DFT-PBEsol gives randomly distributed Ir_Rh substitutional defects in cubic Rh (Fm3̄m) (concentration of 5.8 per 100 host sites) a root mean square deviation (RMSD) of atomic positions from the lattice sites of 0.00 Å and a largest principal strain against the equal-volume perfect lattice in any cell, good to 2 points of 0.1 %.

harmonic transition-state theory on rev-vdW-DF2 gives the dissociation of adsorbed Ir(CH₂CHCH₂)₃ into adsorbed Ir(CH₂CHCH₂)₂(CH₂CHCH) and H on NH-precovered Ir(111) (3.7 NH per nm²) (surface cell area 1.61 nm²) (remark: this method missed its lab check on clean surfaces' barriers; the layer rearranges into a lower form than its reference; counts from the reactant's rearranged layer; the top may be too high, as its layer is in a higher form than the reactant's; the search may have missed a lower arrangement of the layer; the barrier may be far too high, as the top wasn't joined to the reactant; the barrier may be too low, as DFT didn't follow the whole path; no saddle, as the path falls straight to the products; may be too fast, as any rise to the separated fragments isn't counted) a log10(k_1/s⁻¹), forward step, T = 200 °C of 6.8, a log10(k_1/s⁻¹), forward step, T = 300 °C of 7.8 and a log10(k_1/s⁻¹), forward step, T = 400 °C of 8.6.

r2SCAN with semicore states gives a Ga atom (bonded to 4 O at 1.82 to 1.90 Å) in amorphous GaZnO_x (Ga/Zn = 5/1) (melt-quench model no. 8, without defects) (remark: such values missed their lab check; a learned potential made the glass) a ⁷¹Ga C_Q of 9.7 MHz.

optB88-vdW//rev-vdW-DF2 predicts that the dissociation of adsorbed (CH₃)₂NNH₂ into adsorbed CH₃N(CH₂)NH₂ and H on CH₂CHCH₂-precovered Mo(110) (2.7 CH₂CHCH₂ per nm²) (surface cell area 1.12 nm²) (remark: the same calculation in rev-vdW-DF2 missed its lab check on clean surfaces' barriers; any barrier to entering the layer is left out) has a transition-state energy referenced to the vapour-phase reactant of -0.59 eV.

harmonic transition-state theory on RPBE//rev-vdW-DF2 gives the reaction Si3H8* + Cl* → SiH3SiH2SiH2* + HCl* on Ni-terminated δ-Ni2Si(100) (axes b < a < c) precovered with 5.7 Cl per nm² (1.05 nm² cell) (remark: an adsorbed state may be short-lived; it may split as it lands; the barrier may be too high, as the path starts above the reactants' lowest state; the layer rearranges into a higher form than its reference, and a lower one may exist; close to its periodic image, so may depend on the cell's size) a log10 of the site-normalized forward rate constant in s⁻¹ at unit coverages, 200 °C of -12.3, a log10 of the site-normalized forward rate constant in s⁻¹ at unit coverages, 300 °C of -8.1 and a log10 of the site-normalized forward rate constant in s⁻¹ at unit coverages, 400 °C of -5.1.

DFT-r2SCAN predicts that Br trapped at a vacancy of Al in AuAl2 (Fm-3m) (remark: not checked against measurements; the lowest interstitial has a host atom off its site, which may take a high barrier to reach; in the undisturbed crystal it would dissolve less, bind to vacancies much more strongly and perhaps move faster) has a log10 of the vacancy-to-host-atom ratio at which half of the bromine is trapped at 100 °C of -34.0, a log10 of the vacancy-to-host-atom ratio at which half of the bromine is trapped at 400 °C of -18.7 and a log10 of the vacancy-to-host-atom ratio at which half of the bromine is trapped at 800 °C of -11.6.

PBEsol on rescaled r2SCAN geometries predicts that a single Cl atom inserted into amorphous Ta₄N₅ (in one cell, at the most stable site, with nearby atoms Ta 2.48, Ta 2.54, Ta 2.59, Ta 2.64, Ta 2.67, N 2.76, N 2.81 Å away, without zero-point energy) (remark: not checked against measurements; a most stable site has a host atom moved to another place, and a lower one may have been missed; a learned potential made the glass) has a ΔE_sol per atom from Cl₂(g) at the lowest-energy site of -1.12 eV.

DFT-r2SCAN gives a pair made of a Si atom occupying a Ga lattice site and a Mg atom occupying a Ga lattice site in gallium arsenide GaAs (charge 0, Cs symmetry, local vibrational mode: the 6th highest of 6, mainly a stretch of As-Mg) a harmonic isotopic frequency shift on replacing ²⁴Mg with ²⁶Mg at the defect's Mg site of -9.1 cm⁻¹.

HISS gives a Si dangling bond (backed by three Si) near the interface of Al2O3 on Si(001) (0.9 Å into the Si from interface 1, the upper (001) face of Si against Al2O3, total charge 0, reaction: Si-H → bare Si + H on a nearby anion) (remark: one path at one site in one model; the atom ends bonded to another, not bare; the same calculation in HSE06 missed its lab check) a reverse energy barrier of 0.78 eV and an energy change of the reaction (products minus reactants) of 0.07 eV.

HSE06 on r2SCAN geometries predicts that substitutional V on the Si site at the Si-core vacancy-type Frank partial in hexagonal SiC (P6₃mc) (4H polytype, b = 1/4[0001], line direction ⟨11-20⟩, fault plane (0001), lowest-energy core found, one defect every 12.3 Å along the line) (remark: not checked against measurements) has a ground-state charge of the core-segregated defect with E_F at the middle of the band gap of 0.00 e, a lowest-formation-energy charge state in the bulk crystal, E_F at midgap of 0.00 e, a Fermi level above the bulk VBM at which the defect at the core changes between charge states +1 and 0 of 0.99 eV, a Fermi level above the bulk VBM at which the defect at the core changes between charge states 0 and -1 of 1.84 eV, an ε(+1/0) − E_VBM in the bulk of 1.05 eV and an ε(0/-1) − E_VBM in the bulk of 1.96 eV.

a collision-limit estimate on ωB97M-V//PBE0-D3(BJ) gives the gas-phase reaction Ti(NEtMe)(OMe)3 → Ti(OMe)3 + NEtMe (remark: not checked against measurements; unsure, as CCSD(T) disagrees) an upper-limit estimate of log10(k_∞ / s⁻¹) at T = 200 °C of -9.9, an upper-limit estimate of log10(k_∞ / s⁻¹) at T = 300 °C of -4.7 and an upper-limit estimate of log10(k_∞ / s⁻¹) at T = 400 °C of -0.9.

r2SCAN+rVV10 with HSE06 band edges predicts that a Nb atom occupying an Al lattice site in tetragonal gallium aluminum antimonide GaAlSb₂ (P4̄m2) (ordered alloy, under the most favorable growth conditions for the defect, Δμ_Nb = -0.81 eV and Δμ_Al = -0.37 eV relative to the elemental phases) (remark: the defect may not keep this charge in a larger cell; not checked against measurements) has a formation energy at the VBM for charge state +2 of 2.73 eV.

HSE06 ΔSCF on r2SCAN+rVV10 geometries predicts that an N atom (in C2H6N; bonded to 2 C, and to Si of the surface) of reacted ZrCp(NMe2)3 (split into C9H17N2Zr (on O) and C2H6N (on Si)) on dehydrated amorphous SiO₂ surface exposing strained silicon atoms and bearing 1.4 free OH groups per square nanometer (adsorbed at an areal density of 0.69/nm²) (remark: not checked against measurements; one small patch, and a learned potential made the glass; the surface is metastable, as it has a lower form; other products may be lower) has a N 1s core-level shift (CLS) vs. gas-phase CpZr(NMe2)3 N bonded to 2 C and Zr, mean of 3 alike atoms of 1.41 eV.

r2SCAN+rVV10 gives the etch step (*NH)(*O)SiF2 + HF(g) → (*NH)SiF3 + *OH (HF breaking the Si-O back bond; once the site has reacted with 1 HF) on amorphous Si2N2O with 1.7 NH2, 3.4 OH and 3.4 NH per nm² (at the Si that starts bonded to F at 1.58, F at 1.60, O at 1.62 and N at 1.68 Å, whose 1.62 Å bond breaks, 1.18 nm² cell) (remark: not checked against measurements; its edge-sharing tetrahedra may be unusually reactive; one patch of a glass that a learned potential made; one site of one small amorphous model; the surface is metastable, as it has a lower form) a product energy minus the sum of the isolated reactant energies of -0.23 eV.

DFT-r2SCAN gives a perfect crystal of hcp Ru (uniaxial extension normal to (303̄1), 0 K, transverse dimensions held constant, no shearing, minimal periodic cell forbids slip, + = tension) a stress along the loading direction at 18% strain of 49.1 GPa, a stress along the loading direction at 19.5% strain of 49.3 GPa, a stress along the loading direction at 20.25% strain of 49.2 GPa, a stress along the loading direction at 21% strain of 49.0 GPa, a stress along the loading direction at 24% strain of 47.4 GPa and a stress along the loading direction at 27% strain of 44.9 GPa.

DFT-r2SCAN predicts that an O atom (bonded to 1 In and 3 Zn; 2.09 Å from the defect) at interstitial H (charge -1; as a hydroxyl; nearest metals In at 2.5 Å, Zn at 2.5 Å, Zn at 2.6 Å, Zn at 2.6 Å and Zn at 2.7 Å) in amorphous InZnO_x (In/Zn = 1/3) (remark: not checked against measurements; a learned potential made the glass; it may ionize in a larger cell; metals trap two of the electrons, and in HSE06 such forms are almost never as stable as charge +1; includes a lasting rearrangement of the glass; without the cell's charged background, about 0.2 eV higher per unit of positive charge; with the core hole its sign may differ) has an initial-state O 1s core-level binding energy shift relative to the O average in the defect-free film of 0.00 eV and an initial-state O 1s core-level binding energy shift relative to the same atom in the defect-free structure of -0.04 eV.

r2SCAN+rVV10 gives the band of the antisymmetric Hf-N stretch of NH2 bonded to Hf (2 modes per cell) at the reacting site after the step N-HfCl(NH2)2* + NH3 → N-Hf(NH2)3* + HCl (earlier: HfCl4 binds at N-H and loses Cl as HCl, then NH3 replaces the grafted group's Cl with NH2, releasing HCl (twice)) on (0001) surface of β-Si₃N₄ bearing 6.0 NH₂ and 6.0 NH per square nanometer (cell area 1.5 nm²) (remark: the product may have lower forms; less sure, as it couples to atoms that were held) an assigned motion's contribution to the vibrational band of 63 %.

r2SCAN ΔSCF on r2SCAN+rVV10 geometries predicts that a C atom (in C6H14N; bonded to 3 H and C; one of 4 alike) of the adsorbed product of the step SiH3(NiPr2) → SiH3* + NiPr2* on adsorbate-free Co (0001) facet (adsorbed at an areal density of 1.19/nm²) (remark: not checked against measurements; the product may have lower forms) has a work-function-corrected C 1s BE shift (adsorbate-free surface Φ added) relative to C bonded to 3 H and C in gas-phase SiH₃(NiPr₂) of -0.84 eV, a carbon 1s binding energy shift excluding final-state relaxation (measured from C with 3 H and one C as bonded neighbours in SiH₃(NiPr₂) vapour, aligned to the vacuum level by adding the adsorbate-free work function) of 1.15 eV and a C 1s binding-energy shift due to final-state screening (relative to C with bonds to 3 H and C in SiH₃(NiPr₂) vapour, after adding the adsorbate-free surface's work function) of -1.99 eV.

DFT-HSE06 gives a pair made of a W atom occupying an In lattice site and a Li atom occupying a Zn lattice site in monoclinic indium gallium zinc oxide InGaZnO₄ (P2/m) (Ga and Zn ordered in rows, charge 0, spin 1, on the In site with 6 O at a mean 2.19 Å, about C1 symmetry, nucleus: In with 6 O at 2.15 to 2.25 Å, 3.3 Å from the atom with the most spin) (remark: sensitive to the k-mesh; the isotropic part lacks core polarization) a smallest-magnitude principal component of the indium-115 hyperfine interaction of 288 MHz, an intermediate-magnitude principal value of the ¹¹⁵In hyperfine tensor of 289 MHz and a largest-magnitude principal value of the ¹¹⁵In hyperfine tensor of 298 MHz.

transition-state theory on rev-vdW-DF2//r2SCAN+rVV10 gives the ligand transfer F* + BCl3 → Cl* + BFCl2, which hands Cl to a top Al atom (originally bonded to 2 O and 2 F; already with 1 Cl in place of as many F) on fluorinated α-Al2O3(0001), with 10.2 F per nm² (1.37 nm² cell) (remark: r2SCAN+rVV10 missed its lab check on barriers; a lower path may exist; the saddle may be that of another motion; the starting surface has a lower form) a log10(rate/s⁻¹) per free site, from the gas at 1 Torr and 150 °C of -24.0, a log10(rate/s⁻¹) per free site, from the gas at 1 Torr and 250 °C of -19.3, a log10(rate/s⁻¹) per free site, from the gas at 1 Torr and 350 °C of -16.1, a log10 of the rate constant (s⁻¹) from the adsorbed state at 150 °C of -15.2, a log10 of the rate constant (s⁻¹) from the adsorbed state at 250 °C of -9.9 and a log10 of the rate constant (s⁻¹) from the adsorbed state at 350 °C of -6.4.

r2SCAN molecular dynamics gives one impact of a neutral 25 eV Kr atom on pristine (1̄11) facet of m-HfO₂ (normally incident, aimed 0.80 Å from O at depth 1.2 Å and 1.59 Å from Hf at depth 1.2 Å, substrate temperature 0 K, depths relative to the highest substrate atom, negative above it) (remark: one trajectory, not a mean) an E_k(projectile) at t = 1.3 fs of 25.04 eV, an E_k(projectile) at t = 9.8 fs of 25.06 eV, an E_k(projectile) at t = 18.4 fs of 24.89 eV, an E_k(projectile) at t = 27 fs of 23.58 eV, an E_k(projectile) at t = 35.7 fs of 18.19 eV and an E_k(projectile) at t = 47.2 fs of 6.79 eV.

DFT-HSE06 predicts that Si on Al's site next to Zr on Al's site in wurtzite AlN (P63mc) (in its lowest form at each charge) (remark: the pair may not be bound; not checked against measurements) has a relaxation volume (charge state +2, electron reservoir at the VBM) of 5.3 Å3, a relaxation volume in charge state +2 with the Fermi level at the conduction band minimum of 19.3 Å3, a biaxial strain coefficient of the formation energy ((001) plane, tensile strain positive) in charge state +2, Fermi energy at the valence-band maximum of 29 meV/%, a strain sensitivity of the defect formation energy under [100] uniaxial tensile stress, signed minimum over orientations (q = +2, Fermi level at VBM) of -7 meV/% and a max ∂E_form/∂ε for [100] uniaxial stress, tension positive, maximum taken over orientations, charge state q = +2, ε_F = VBM of 20 meV/%.

RPBE//rev-vdW-DF2 predicts that the reaction SiH3Br* → SiH2Br* + H* on Si-terminated ZrSi2(021) (axes c < a < b) has an activation barrier relative to the adsorbed reactant of 0.24 eV and a transition-state energy referenced to the vapour-phase reactant of 0.30 eV.

TASK predicts that interstitial hydrogen near the 4H-SiC(112̄0)/SiO₂ interface (1.8 Å deep in the amorphous SiO₂ measured from interface #1, number of O bonds 1 for charge +1 e and 1 for charge -1 e) (remark: one site in one model; shallow levels aren't counted; its rebonding leaves an atom further out short of a bond; the defect moves or rebonds away from this site; the H stays a proton, with its electrons on the stack's own atoms; its depth differs with its charge) has a lowest-formation-energy charge state with the Fermi level at the valence band edge of 4H-SiC of 1 e and an equilibrium charge state at E_F = E_C in 4H-SiC of -1 e.

HSE06 ΔSCF on r2SCAN+rVV10 geometries gives a Cl atom (in a molecule with no bond to the surface; bonded to 3 F) of intact adsorbed ClF3 on Si(100)-(2×1) slab with one OH at the same end of every dimer in a row and one H at the opposite end (adsorbed at an areal density of 0.85/nm²) (remark: not checked against measurements; the surface is metastable, as it has a lower form; at best metastable, as a reacted form is lower; less sure, as electrons probably drifted into a level that the hole pulls down; a charge-transfer final state, so the main line may lie higher; functionals disagree widely) a Cl 2p3/2 chemical shift referenced to the chlorine atom bonded to 3 F in the free ClF₃ molecule of -5.18 eV.

DFT-r2SCAN gives an O atom (bonded to 3 Ga; 2.73 Å from the defect) at an O vacancy with one H 2.4 Å away (charge -1; as H on metal; the missing O was bonded to 4 Ga; the metals nearest to the vacant site are Ga at 1.2 Å, Ga at 1.5 Å, Ga at 3.2 Å, Ga at 3.4 Å and Ga at 3.4 Å) in amorphous Ga2O3 (remark: not checked against measurements; a learned potential made the glass; metals trap two of the electrons; without the cell's charged background, about 0.2 eV higher per unit of positive charge; with the core hole its sign may differ) an initial-state O 1s core-level binding energy shift relative to the O average in the defect-free film of -0.44 eV and an initial-state O 1s core-level binding energy shift relative to the same atom in the defect-free structure of 0.02 eV.

HSE06 on r2SCAN geometries predicts that a Zn atom (bonded to 4 O; 3.42 Å from the defect) (the higher in coupling of 2 such) at an O vacancy holding one H (charge -1; as H on metal; the missing O was bonded to 4 Zn; nearest metals Zn at 1.8 Å, Zn at 1.8 Å, Zn at 2.0 Å, Zn at 2.1 Å and Zn at 2.9 Å) in amorphous InZnO_x (In/Zn = 1/2) (remark: such values missed their lab check; a learned potential made the glass; it may ionize in a larger cell; metals trap two of the electrons, and in HSE06 such forms are almost never as stable as charge +1) has a ⁶⁷Zn quadrupole coupling constant (C_Q) of 19.2 MHz.

r2SCAN+rVV10 predicts that the reaction MgCl2(PEt3)2* + 2 H* (on O) → Mg vacancy holding 2 H + MgCl2(PEt3)2(g) at a top Mg atom (originally bonded to 5 O) on pristine MgO(100) surface (1.41 nm² surface cell) (remark: not checked against measurements; a state may be metastable; crowded by its periodic images) has a desorption energy (E_des) of the etch product of 2.70 eV.

TASK on r2SCAN geometries predicts that P6_3mc ZnO with a substitutional I_O concentration of 5.9×10²⁰ cm⁻³ (1.39% of O sites) (non-SOC calculation, ordered array of neutral impurities, host at its undoped r2SCAN lattice constants) (remark: not checked against measurements) has a Fermi level relative to the conduction band minimum of the undoped host at the same electron concentration with a jellium background of 0.793 eV.

BEEF-vdW on rev-vdW-DF2 geometries gives an ordered monolayer of the carboxylic acid C5H10O2 (R-COOH → RCOO* + ½ H2, R = butyl) on Ni(111) (clean surface) (Γ = 3.85 molecules nm⁻², 1/cell) (remark: not checked against measurements; uncertain by about 0.2 μB) a Δμ_spin of the ferromagnetic slab (coated − uncoated) of 0.1 μB per molecule.

DFT-r2SCAN gives an O atom (bonded to 3 In and 1 Zn; 2.69 Å from the defect) at interstitial H (charge +1; as a hydroxyl; nearest metals In at 2.6 Å, In at 2.6 Å, In at 2.7 Å, Zn at 2.8 Å and Zn at 2.9 Å) in amorphous InZnO_x (In/Zn = 2/1) (remark: not checked against measurements; a learned potential made the glass; without the cell's charged background, about 0.2 eV higher per unit of positive charge; with the core hole its sign may differ) an initial-state O 1s core-level binding energy shift relative to the O average in the defect-free film of 0.18 eV and an initial-state O 1s core-level binding energy shift relative to the same atom in the defect-free structure of -0.01 eV.

r2SCAN+rVV10 predicts that polar orthorhombic (Pca21) HfO₂ with Ca on 6.25% of the cation sites and Nb on 12.5% of the cation sites (stress-free, one Hf₂₆Nb₄Ca₂O₆₄ SQS, homogeneous ferroelectric reversal, oxygen shifting across the cation planes via the Pbcm phase) has a V/N_cation at the transition state of 32.57 Å3 and a calculated energy band gap (at the transition state) of 3.19 eV.